Se-doped InAlP2 (P4̅m2), 6.25% Se_P, 1.4×10²¹ cm⁻³, non-SOC calculation, ordered alloy host at its undoped r2SCAN lattice constants, periodic neutral impurity array by TASK on r2SCAN geometries (remark: the same calculation in HSE06 missed its lab check; the band edge that is followed isn't the host's outermost in this method) -> computed electron-induced band gap change in the pristine host (jellium model, equal carrier density) -0.070 eV
F-43m InSb host with germanium incorporated at 6.25% of the antimony lattice positions (9.0×10²⁰ cm⁻³), periodic impurity array (q = 0), undoped r2SCAN+rVV10 latt. params., w/o SOC by HSE06 on r2SCAN geometries (remark: this method missed its lab check) -> computed carrier-induced bandgap shift at matched hole density (undoped host, uniform neutralising background) -0.018 eV, optical band gap widening (undoped host, same hole concentration, jellium background) 0.593 eV, optical effective mass of the undoped host with the same number of holes in a jellium background 0.394 m₀, bare plasma frequency ωp of the pristine host at equal hole density in a uniform neutralising background 1.78 eV
MgZnO2 (Pmc2₁) with 6.25% Cl substitution for O (2.6×10²¹ cm⁻³), ordered alloy, periodic array of neutral dopants, site beside 2 Mg and 2 Zn, at the undoped r2SCAN lattice, site symmetry m, no spin-orbit coupling by LAK on r2SCAN geometries (remark: the same calculation in HSE06 missed its lab check; another form is close in energy, and other methods may prefer it) -> computed electron-induced band gap change in the pristine host (jellium model, equal carrier density) -0.029 eV, optical band gap widening (undoped host, same electron concentration, jellium background) 1.556 eV, optical mass of the pristine host at the same free-electron density with compensating jellium 0.595 m₀, bare free-carrier plasmon energy of the impurity-free host with the same number of added electrons in jellium 2.48 eV
Hf_Ga-doped α-Ga2O3 (R-3c) at 3.12% Ga-site occupancy (1.3×10^21 cm^-3), periodically repeated neutral dopants, lattice constants fixed at the undoped r2SCAN values, no SOC by r²SCAN (remark: the same calculation in HSE06 missed its lab check) -> computed electron-induced band gap change in the pristine host (jellium model, equal carrier density) -0.018 eV, optical mass of the pristine host at the same free-electron density with compensating jellium 0.437 m₀, bare free-carrier plasmon energy of the impurity-free host with the same number of added electrons in jellium 2.02 eV
Be-substituted GaAlAs2 (P-4m2, 3.12% of Al atoms replaced, dopant density 3.4×10²⁰ cm⁻³), non-SOC calculation, ordered alloy host at its undoped r2SCAN lattice constants, periodic neutral impurity array by r²SCAN (remark: the same calculation in HSE06 missed its lab check) -> computed carrier-induced bandgap shift at matched hole density (undoped host, uniform neutralising background) 0.007 eV, optical band gap widening (undoped host, same hole concentration, jellium background) 0.173 eV, optical effective mass of the undoped host with the same number of holes in a jellium background 0.469 m₀, bare plasma frequency ωp of the pristine host at equal hole density in a uniform neutralising background 1.00 eV
BAs (F-43m) with Si on 6.25% of the As sites (2.3×10²¹ cm⁻³), periodic array of neutral dopants, at the undoped r2SCAN lattice, no spin-orbit coupling by r²SCAN (remark: the same calculation in HSE06 missed its lab check) -> computed carrier-induced bandgap shift at matched hole density (undoped host, uniform neutralising background) 0.038 eV, optical effective mass of the undoped host with the same number of holes in a jellium background 0.381 m₀, bare plasma frequency ωp of the pristine host at equal hole density in a uniform neutralising background 2.87 eV
Se-substituted BP (F-43m, P-site dopant fraction 3.12%, dopant concentration 1.3×10²¹ cm⁻³), periodically repeated neutral dopants, lattice constants fixed at the undoped r2SCAN values, no SOC by TASK on r2SCAN geometries (remark: the same calculation in HSE06 missed its lab check) -> computed electron-induced band gap change in the pristine host (jellium model, equal carrier density) -0.019 eV, optical mass of the pristine host at the same free-electron density with compensating jellium 0.386 m₀, bare free-carrier plasmon energy of the impurity-free host with the same number of added electrons in jellium 2.19 eV
γ-InSe (R3m) with Zn on 3.12% of the In sites (5.3×10²⁰ cm⁻³), bulk layered crystal, periodic array of neutral dopants, site beside 3 Se and 1 In (in its layer's lower half, along z), at the undoped r2SCAN+rVV10 lattice, site symmetry 3m, no spin-orbit coupling by TASK on r2SCAN+rVV10 geometries (remark: the same calculation in HSE06 missed its lab check; another form is close in energy, and other methods may prefer it) -> computed carrier-induced bandgap shift at matched hole density (undoped host, uniform neutralising background) 0.018 eV, optical band gap widening (undoped host, same hole concentration, jellium background) 0.625 eV, optical effective mass of the undoped host with the same number of holes in a jellium background 0.581 m₀, bare plasma frequency ωp of the pristine host at equal hole density in a uniform neutralising background 1.12 eV
Si-substituted BAs (F-43m, B-site dopant fraction 3.12%, dopant concentration 1.1×10²¹ cm⁻³), periodically repeated neutral dopants, lattice constants fixed at the undoped r2SCAN values, no SOC by r²SCAN (remark: the same calculation in HSE06 missed its lab check) -> computed electron-induced band gap change in the pristine host (jellium model, equal carrier density) -0.010 eV, optical mass of the pristine host at the same free-electron density with compensating jellium 0.372 m₀, bare free-carrier plasmon energy of the impurity-free host with the same number of added electrons in jellium 2.06 eV
MgZnO2 (Pmc2₁) with 6.25% Ga substitution for Mg (1.3×10²¹ cm⁻³), non-SOC calculation, ordered alloy host at its undoped r2SCAN lattice constants, periodic neutral impurity array by r²SCAN (remark: the same calculation in HSE06 missed its lab check) -> computed electron-induced band gap change in the pristine host (jellium model, equal carrier density) -0.030 eV, optical band gap widening (undoped host, same electron concentration, jellium background) 1.085 eV, optical mass of the pristine host at the same free-electron density with compensating jellium 0.505 m₀, bare free-carrier plasmon energy of the impurity-free host with the same number of added electrons in jellium 1.90 eV
F-43m AlP host with sulfur incorporated at 3.12% of the phosphorus lattice positions (7.6×10²⁰ cm⁻³), periodically repeated neutral dopants, lattice constants fixed at the undoped r2SCAN values, no SOC by r²SCAN (remark: the same calculation in HSE06 missed its lab check) -> computed electron-induced band gap change in the pristine host (jellium model, equal carrier density) -0.011 eV, optical mass of the pristine host at the same free-electron density with compensating jellium 0.421 m₀, bare free-carrier plasmon energy of the impurity-free host with the same number of added electrons in jellium 1.58 eV
2H-stacked MoTe2 (P63/mmc) in which tantalum substitutes for 4.17% of the molybdenum atoms (impurity density 5.4×10²⁰ cm⁻³), neutral dopants periodically arranged in the layered bulk, cell fixed to the undoped r2SCAN+rVV10 one, spin-orbit interaction omitted by r2SCAN on r2SCAN+rVV10 geometries (remark: the same calculation in HSE06 missed its lab check) -> computed carrier-induced bandgap shift at matched hole density (undoped host, uniform neutralising background) 0.005 eV
diamond-structure Si (Fd-3m) in which Zn replaces 1.56% of the atoms (N_Zn = 7.7×10²⁰ cm⁻³), periodically repeated neutral dopants, lattice constants fixed at the undoped r2SCAN values, no SOC by r²SCAN (remark: the same calculation in HSE06 missed its lab check) -> computed carrier-induced bandgap shift at matched hole density (undoped host, uniform neutralising background) 0.032 eV, optical effective mass of the undoped host with the same number of holes in a jellium background 0.395 m₀, bare plasma frequency ωp of the pristine host at equal hole density in a uniform neutralising background 2.32 eV
carbon-doped GaAlAs2 (P-4m2) with [C_As] = 1.4×10²¹ cm⁻³ (6.25% of that sublattice), non-SOC calculation, ordered alloy host at its undoped r2SCAN lattice constants, periodic neutral impurity array by LAK on r2SCAN geometries (remark: the same calculation in HSE06 missed its lab check) -> computed carrier-induced bandgap shift at matched hole density (undoped host, uniform neutralising background) 0.018 eV, optical band gap widening (undoped host, same hole concentration, jellium background) 0.340 eV, optical effective mass of the undoped host with the same number of holes in a jellium background 0.529 m₀, bare plasma frequency ωp of the pristine host at equal hole density in a uniform neutralising background 1.89 eV
InAlP2 (P-4m2) with Cd on 3.12% of the In sites (3.4×10²⁰ cm⁻³), ordered alloy, periodic array of neutral dopants, at the undoped r2SCAN lattice, no spin-orbit coupling by LAK on r2SCAN geometries (remark: the same calculation in HSE06 missed its lab check) -> computed carrier-induced bandgap shift at matched hole density (undoped host, uniform neutralising background) 0.012 eV, optical effective mass of the undoped host with the same number of holes in a jellium background 0.637 m₀, bare plasma frequency ωp of the pristine host at equal hole density in a uniform neutralising background 0.858 eV
cubic BN (F-43m) with O on 1.56% of the N sites (1.3×10²¹ cm⁻³), periodic array of neutral dopants, at the undoped r2SCAN lattice, no spin-orbit coupling by HSE06 on r2SCAN geometries (remark: this method missed its lab check) -> computed electron-induced band gap change in the pristine host (jellium model, equal carrier density) -0.063 eV, optical mass of the pristine host at the same free-electron density with compensating jellium 0.400 m₀, bare free-carrier plasmon energy of the impurity-free host with the same number of added electrons in jellium 2.14 eV
GaSb (F-43m) with Zn on 3.12% of the Ga sites (5.5×10²⁰ cm⁻³), periodic array of neutral dopants, at the undoped r2SCAN+rVV10 lattice, no spin-orbit coupling by r²SCAN (remark: the same calculation in HSE06 missed its lab check) -> computed carrier-induced bandgap shift at matched hole density (undoped host, uniform neutralising background) 0.001 eV, optical band gap widening (undoped host, same hole concentration, jellium background) 0.487 eV, optical effective mass of the undoped host with the same number of holes in a jellium background 0.321 m₀, bare plasma frequency ωp of the pristine host at equal hole density in a uniform neutralising background 1.54 eV
Br-doped cubic ZnS (F-43m) with 1.56% of the S sites substituted (4.0×10²⁰ cm⁻³), periodically repeated neutral dopants, lattice constants fixed at the undoped r2SCAN values, no SOC by LAK on r2SCAN geometries (remark: the same calculation in HSE06 missed its lab check) -> computed electron-induced band gap change in the pristine host (jellium model, equal carrier density) -0.001 eV, optical band gap widening (undoped host, same electron concentration, jellium background) 0.741 eV, optical mass of the pristine host at the same free-electron density with compensating jellium 0.375 m₀, bare free-carrier plasmon energy of the impurity-free host with the same number of added electrons in jellium 1.21 eV
F-43m ZnTe host with nitrogen incorporated at 3.12% of the tellurium lattice positions (5.6×10²⁰ cm⁻³), periodic impurity array (q = 0), undoped r2SCAN+rVV10 latt. params., w/o SOC by TASK on r2SCAN geometries (remark: the same calculation in HSE06 missed its lab check) -> computed carrier-induced bandgap shift at matched hole density (undoped host, uniform neutralising background) 0.012 eV, optical band gap widening (undoped host, same hole concentration, jellium background) 0.293 eV, optical effective mass of the undoped host with the same number of holes in a jellium background 0.520 m₀, bare plasma frequency ωp of the pristine host at equal hole density in a uniform neutralising background 1.21 eV
InSb (F-43m) with Be on 3.12% of the In sites (4.5×10²⁰ cm⁻³), periodic array of neutral dopants, at the undoped r2SCAN+rVV10 lattice, no spin-orbit coupling by LAK on r2SCAN geometries (remark: the same calculation in HSE06 missed its lab check) -> computed carrier-induced bandgap shift at matched hole density (undoped host, uniform neutralising background) -0.002 eV, optical band gap widening (undoped host, same hole concentration, jellium background) 0.397 eV, optical effective mass of the undoped host with the same number of holes in a jellium background 0.381 m₀, bare plasma frequency ωp of the pristine host at equal hole density in a uniform neutralising background 1.28 eV
CdTe (F-43m) with Br on 6.25% of the Te sites (9.0×10²⁰ cm⁻³), periodic array of neutral dopants, at the undoped r2SCAN+rVV10 lattice, no spin-orbit coupling by HSE06 on r2SCAN geometries (remark: this method missed its lab check) -> computed electron-induced band gap change in the pristine host (jellium model, equal carrier density) -0.076 eV
Sn_Ga-doped α-Ga2O3 (R-3c) at 3.12% Ga-site occupancy (1.3×10^21 cm^-3), periodically repeated neutral dopants, lattice constants fixed at the undoped r2SCAN values, no SOC by r²SCAN (remark: the same calculation in HSE06 missed its lab check) -> computed electron-induced band gap change in the pristine host (jellium model, equal carrier density) -0.018 eV, optical mass of the pristine host at the same free-electron density with compensating jellium 0.437 m₀, bare free-carrier plasmon energy of the impurity-free host with the same number of added electrons in jellium 2.02 eV
C-substituted AlSb (F-43m, Sb-site dopant fraction 6.25%, dopant concentration 1.1×10²¹ cm⁻³), periodic impurity array (q = 0), undoped r2SCAN+rVV10 latt. params., w/o SOC by HSE06 on r2SCAN geometries (remark: this method missed its lab check) -> computed carrier-induced bandgap shift at matched hole density (undoped host, uniform neutralising background) 0.010 eV, optical effective mass of the undoped host with the same number of holes in a jellium background 0.437 m₀, bare plasma frequency ωp of the pristine host at equal hole density in a uniform neutralising background 1.84 eV
F-43m GaP host with sulfur incorporated at 1.56% of the phosphorus lattice positions (3.9×10²⁰ cm⁻³), periodically repeated neutral dopants, lattice constants fixed at the undoped r2SCAN values, no SOC by LAK on r2SCAN geometries (remark: the same calculation in HSE06 missed its lab check) -> computed electron-induced band gap change in the pristine host (jellium model, equal carrier density) 0.001 eV